First-principles data

| Compound | Functional | Ni-N bond length to the leaving ligand in the reactant [Å] | Total Wiberg-Mayer bond order to the dissociating ligand | Relaxed force constant of the dissociating bond [N/m] | q_Bader(leaving ligand) in the reactant [e] | Electronic dissociation energy to unrelaxed fragments [kJ/mol] |
|---|---|---|---|---|---|---|
| gas-phase reaction Ni(CO)3(NMe3) → Ni(CO)3 + NMe3 | PBE0-D3(BJ) | 2.131 | 0.13 | 77 | 0.12 | 107 |
| gas-phase reaction Ni(CO)3(NH3) → Ni(CO)3 + NH3 | PBE0-D3(BJ) | 2.103 | 0.18 | 81 | 0.12 | 96 |